DFT results

When C (diamond, Fd-3m) at ambient pressure is measured, the hole mass is 0.75 m_e (Hall effective mass). According to LDA, lonsdaleite (C) in P63/mmc (at a pressure of 4 GPa) has a hole effective mass m_h* harmonically averaged over directions of 0.463 m_0.